DFT results

DFT-r2SCAN gives the Σ55 (9-52)[11-2] symmetric tilt grain boundary in bcc Ta (remark: may depend on the cell's size) a shortest Ta-Ta distance of 2.66 Å.